Computed values

TaN in the amorphous state, NM calculation, pair cutoffs ri + rj + 0.45 Å from covalent radii; DFT (r2SCAN) (remark: a learned potential made the glass); mean number of Ta neighbours of N: 4.90; mean number of N neighbours of Ta: 4.90; mean number of Ta neighbours of Ta: 10.20
Hf0.5Zr0.5O2, tetragonal, S.G. P42/nmc, cation sites 3.12% Ge and 3.12% Ti, zero stress, one Hf15Zr15GeTiO64 special quasirandom structure (SQS); DFT (PBEsol) (remark: the same calculation in r2SCAN+rVV10 missed its lab check; the cell is held, and may deform if free); mean static permittivity (at fixed strain): 64.1; lowest principal static permittivity (at fixed strain): 20.0; middle principal static permittivity (at fixed strain): 70.5; highest principal static permittivity (at fixed strain): 101.8
single Mo adatom at an Sn-substituted close-packed step of Mo(110), with every second edge atom replaced by Sn; DFT (PBEsol) (remark: the same calculation in r2SCAN+rVV10 missed its lab check on barriers; the adatom is metastable, as it's lower once it enters or rearranges the surface; the added element's arrangement is assumed); hopping barrier on the upper terrace: 0.597 eV; hopping barrier along the step's foot: 0.829 eV; barrier for descending the step by a hop, from its upper edge: 2.263 eV; Ehrlich-Schwoebel barrier by a hop (descent saddle less terrace saddle): 2.303 eV; barrier for descending the step by exchange, from its upper edge: 0.686 eV; Ehrlich-Schwoebel barrier by exchange (descent saddle less terrace saddle): 0.726 eV
SiH3CH3* → SiH2CH3* + H* on the Sc/Si-terminated ScSi(010) surface (lattice constants c < a < b); harmonic transition-state theory on rev-vdW-DF2 (remark: this method missed its lab check on barriers; the program warned about an electronic state); log10 of the backward rate constant in s⁻¹ (300 °C, per site at unit coverages): 9.8
Si(100)-(2×1):H with one H per dimer atom, etch step (*Si)2(*SiH)SnF + HF(g) + H2O(g) → (*Si)2SnF2 + *SiH2 + H2O(g) (HF breaking the Sn-Si dimer bond, with H2O as the proton's relay; Sn in place of the reacting Si atom), A_cell = 1.18 nm²; r²SCAN+rVV10 (remark: not checked against measurements); co-adsorption energy of both molecules before reaction (negative if bound): -1.12 eV; reaction energy (from the separated reactants to the separated products): -0.58 eV; reaction energy (from the separated reactants to the adsorbed products, before desorption): -1.02 eV; desorption energy of the gaseous product: 0.44 eV
gaseous TeMe(SH), name: methyl(sulfanyl)tellurium; CCSD(T)//ωB97X-D3(BJ) (remark: not checked against measurements); vertical ionization energy: 8.35 eV; adiabatic ionization energy: 7.98 eV; adiabatic electron affinity: 0.81 eV; anion vertical detachment energy: 1.60 eV
zinc monoxide, vacancy on the Zn sublattice adjacent to interstitial H, charge +1, spin 1, about Cs symmetry, nucleus: Zn with 4 O at 1.94 to 2.02 Å, 2.02 Å from the atom with the most spin, mean of 2 alike; hybrid DFT (HSE06) (remark: the isotropic part lacks core polarization); principal ⁶⁷Zn hyperfine value (smallest in size): -7.29 MHz; principal ⁶⁷Zn hyperfine value (middle in size): -10.8 MHz; principal ⁶⁷Zn hyperfine value (largest in size): -10.9 MHz
InGaZnO4 in the amorphous state, O atom (bonded to 1 In, 1 Ga and 1 Zn; 3.07 Å from the defect) at an O vacancy (charge +2; the missing O was bonded to 3 In and 1 Zn; nearest metals In at 2.2 Å, In at 2.4 Å, Zn at 2.5 Å, In at 2.5 Å and Zn at 3.1 Å); DFT (r2SCAN) (remark: not checked against measurements; a learned potential made the glass; without the cell's charged background, about 0.2 eV higher per unit of positive charge; with the core hole its sign may differ); initial-state O 1s binding-energy shift (relative to its element's mean in the defect-free film): -0.08 eV; initial-state O 1s binding-energy shift (relative to the same atom without the defect): 0.30 eV
β-Ga2O3(010) slab in vacuum (10 cation layers, bulk space group C2/m), indexing cell 12.2 Å × 3.0 Å × 5.8 Å, H2O uptake of 2 per 69 Å² per side; r²SCAN on r²SCAN+rVV10 geometries (remark: not checked against measurements); energy relative to the bulk β (C2/m) phase and free H2O at 0 K: 158.2 meV per cation
boron monophosphide (F-43m), substitutional Al solute on the B site at a coherent (111) twin boundary, ortho-twin, in the 0 charge state; r²SCAN (VASP) (remark: not checked against measurements); segregation energy (on the site nearest the fault plane, negative if bound): -0.095 eV; segregation energy (on the lowest site near the fault, negative if bound): -0.106 eV
Si–O bond cleavage in the silicon oxynitride cluster model Si(NHSiH3)(OSiH3)(OH)-OSiH3 by OH⁻ in aqueous solution, explicit solvation by 3 further H2O, 1 mol dm⁻³ etchant, by an associative mechanism; LC-ωPBE-D3(BJ)/SMD//B3LYP-D4 (remark: this method missed its lab check); Gibbs energy of the reactant complex relative to the separated reactants (25 °C): -5.4 kJ/mol; Gibbs energy of the first transition state relative to the separated reactants (Si-O forms and H transfer, 25 °C): 44.4 kJ/mol; Gibbs energy of the intermediate relative to the separated reactants (adduct, 25 °C): 5.9 kJ/mol; Gibbs energy of the second transition state relative to the separated reactants (Si-O breaks, 25 °C): 34.2 kJ/mol; Gibbs energy of the product complex relative to the separated reactants (25 °C): -2.3 kJ/mol
cubic diamond (carbon), interstitial H, in the most stable geometry along its diffusion pathway; DFT (PBEsol) (remark: the same calculation in r2SCAN missed its lab check); relaxation volume (charge -1, Fermi level at the valence band top): 5.3 Å³; relaxation volume (charge -1, Fermi level at the conduction band bottom): 4.5 Å³
α-aluminum(III) oxide (R-3c), substitutional C impurity at the Al site, charge +2, spin 1/2, about C1 symmetry, nucleus: O with 3 Al at 1.77 to 1.86 Å, 2.73 Å from the atom with the most spin; PBEsol on HSE06 geometries; isotropic ¹⁷O hyperfine coupling a: -2.88 MHz; axial ¹⁷O hyperfine coupling b (A∥ = a + 2b): -7.15 MHz; quadrupole coupling eQVzz/h of ¹⁷O: 3.58 MHz; net spin on the atom (in its Voronoi cell): 0.045 electrons
S at the asymmetric 60° grain boundary (-9 3 4)/(-5 -1 20) in C11b MoSi2, lowest arrangement found, 3.32 solute atoms per nm²; DFT (PBEsol) (remark: not checked against measurements; the solute changed the boundary's structure; a lower structure may exist); segregation energy from its most stable site in bulk MoSi2 (negative if bound) (mean per solute atom): -6.35 eV
hydroxylated bixbyite In2O3(111) with 3.4 bridging OH/nm², reaction O-H* + Ti(OiPr)4 → O-Ti(OiPr)3* + iPrOH (first ligand exchange), in-plane supercell area 1.78 nm²; r²SCAN+rVV10; length of the new Ti-O bond in the product: 1.76 Å
Si2N2O in the amorphous state, reaction Si-O + HF → Si-F + H-O of one molecule with one Si-O bond, lowest-lying among such bonds considered; r²SCAN on r²SCAN+rVV10 geometries (remark: the same calculation in r2SCAN+rVV10 missed its lab check on reaction energies; a learned potential made the glass); reaction energy (from the free gas and the empty glass, negative if favourable): -1.19 eV
bare Ir(111), reaction N2H4 → NHNH2* + H* (dissociative adsorption), 1.02 nm² cell; r²SCAN+rVV10; H-N distance at the transition state (a bond that the reaction breaks): 1.47 Å; lower bound on the transition state's imaginary frequency: 1066 cm-1
zero-bias junction of w-Al0.67Sc0.33N(0001) with Ti-terminated TiN(111) on both sides, 8 cation planes thick, ordered alloy with zigzag chains of the rarer cation, rock-salt TiN strained to fit the film, abrupt single-domain model, with 1/3 N removed for each outermost cation at its top interface, polarized away from the top interface; PBEsol on r²SCAN+rVV10 geometries (remark: not checked against measurements; the electrode is strained by up to 5.6%; a band edge may be pinned at the Fermi level); out-of-plane electric field in the film (negative if it opposes the polarization): 7.2 MV/cm
bare NiAl(110), reaction Hf(NMe2)4 → Hf(NMe2)3* + NMe2* (Hf(NMe2)4 = tetrakis(dimethylamido)hafnium) at a full inhibitor layer of aniline (bound by aniline → C6H6N* + ½ H2; 4.3 per nm²), less one molecule per cell,, 0.92 nm² cell, gas at 10 Pa; transition-state theory on r²SCAN+rVV10 (remark: not checked against measurements; a structure isn't fully relaxed; a surface atom is drawn up, over an unknown barrier; crowded by its periodic images; from a constrained structure, not a true saddle; the final products' energy is unknown; with estimated vibrations); log10 of the net rate per site in s⁻¹, ignoring competing reactions (150 °C): -30.1; log10 of the net rate per site in s⁻¹, ignoring competing reactions (250 °C): -25.7; log10 of the net rate per site in s⁻¹, ignoring competing reactions (350 °C): -22.6
benzaldehyde adsorbed on α-cristobalite SiO2(101) with 4.9 single silanols per nm², 0.61 intact molecules per nm²; HSE06-D3//r²SCAN+rVV10 (remark: the same calculation in r2SCAN+rVV10 missed its lab check); adsorption energy (negative if bound): -0.92 eV
initially bare anatase TiO2(101), after replacing 3.4 O per nm² by 2 Cl each, 1.16 nm² cell; HSE06//r²SCAN+rVV10; highest occupied level of the slab (relative to vacuum): -8.99 eV; lowest unoccupied level of the slab (relative to vacuum): -5.85 eV
a-SiO2 with OH:Si = 1:6 (Si36O75H6 cell), reaction Si-O + H2O → Si-OH + H-O of one molecule with one Si-O bond, scissile bond of 1.62 Å chosen to give a low-energy product, attacked Si center 4-fold coordinated by O, departing O 2-fold by Si with a bond angle of 152°; PBE0-D3(BJ) on r²SCAN+rVV10 geometries (remark: barely checked against measurements; the glass is a bond-switching model; probably about 0.2 eV too low, to judge by coupled cluster on molecules); transition-state energy (relative to the free gas and the empty glass): 0.95 eV; activation barrier (from the molecule's lowest state beside the bond): 1.67 eV
(2×2)-O/Ru(0001) (0.25 ML, hcp hollow), C atom (bonded to 2 H, O and C) of intact adsorbed EtOH, coverage 0.99 × 10¹⁴ cm⁻²; r²SCAN+rVV10; bond length C-H: 1.09 Å; bond length C-O: 1.45 Å; bond length C-C: 1.51 Å; height above the adsorbate-free surface's top heavy atom: 2.1 Å
gas-phase reaction WOCl4 → WOCl3 + Cl; a collision-limit estimate on ωB97M-V//PBE0-D3(BJ) with Lindemann falloff (remark: not checked against measurements); log10 of an upper bound on the rate constant in s⁻¹ (300 °C, in 100 Pa of N2): -7.3
the reaction Ta(CH3)Cl* → TaCl* + CH3* on Si-terminated TaSi2(10-12); RPBE//rev-vdW-DF2; activation barrier from the adsorbed reactant: 0.43 eV
Al adlayer on the Ni(111) surface, slab cell with a surface area of 0.85 nm²; optB88-vdW//rev-vdW-DF2 (remark: not checked against measurements; lies above a mixture of thinner and denser layers in rev-vdW-DF2); mean formation energy per adsorbate (4.7 per nm², against Al(s)): -0.83 eV; mean formation energy per adsorbate (7.1 per nm², against Al(s)): -0.87 eV
the gas-phase dissociative ionization e⁻ + GaCl(NMe3) → GaCl⁺ + NMe3 + 2 e⁻; ωB97M-V//ωB97X-D3(BJ) (remark: not checked against measurements); thermochemical threshold energy at 0 K: 10.48 eV
β-Ga2O3 (C2/m) with substitutional Ta_Ga at a concentration of 1.6×10²¹ cm⁻³ (4.17% of Ga sites), periodically repeated neutral dopants, site with 6 O neighbors, r2SCAN lattice constants of the pristine host, no SOC; DFT (r2SCAN) (remark: the same calculation in HSE06 missed its lab check); calculated change in the band gap on doping (between the host-like band edges): 0.090 eV
wurtzite Ga0.75Sc0.25N with Y on 2.08% of the cation sites, stress-free, one quasi-random Ga35Sc12YN48 cell; hybrid DFT (HSE06) (remark: not checked against measurements); electromechanical coupling kt²: 7.5 %
amorphous HfO2 with 6.7 OH/nm², inhibitor layer of butanethiol (bound by BuSH + OH* → C4H9S* + H2O), in-plane cell area 1.19 nm²; ωB97M-V//r²SCAN+rVV10 (remark: r2SCAN+rVV10 missed its lab check on layers' densities and losses; one patch of a glass that a learned potential made); saturation coverage (until sites run out or further molecules gain over 0.6 eV less than the first): 3.3 molecules per nm²
gas-phase reaction H2O2 → 2 OH; a collision-limit estimate on ωB97M(2)//PBE0-D3(BJ) with Lindemann falloff (remark: not checked against measurements); log10 of an upper bound on the rate constant in s⁻¹ (300 °C, in 100 Pa of N2): -8.3
F_Se point defect in suspended monolayer 1T-PtSe2; dielectric-dependent range-separated hybrid r²SCAN; most stable charge with Fermi level in mid gap: 0.00 e; highest stable charge: 1 e; lowest stable charge: -1 e